Computed values

DFT-PBEsol gives orthorhombic Cu2ZnGeTe2S2 [Fmm2] a D(E) averaged from about 0.4 eV below to about 0.4 eV above EF of 0.171 states/eV per atom, a largest normal-mode wavenumber at the simulation cell's Brillouin-zone center of 300.2 cm-1 and an energy relative to the composition-weighted average of Cu2ZnGeTe4 and Cu2ZnGeS4 in their I-42m forms of 57.74 meV atom⁻¹.